Calculated properties

| formula | space group | case | method | density of electronic states g(E) within roughly 0.4 eV on either side of the Fermi level [states/eV per atom] |
|---|---|---|---|---|
| ordered Hf0.6Zr0.4N | #166 | Sc dopant on a Zr site, 25% Sc substitution | r2SCAN+SOC | 0.286 |
| Au3 In1 | #59 | Sn dopant on an In site, 12.5% Sn substitution | MS2 | 0.293 |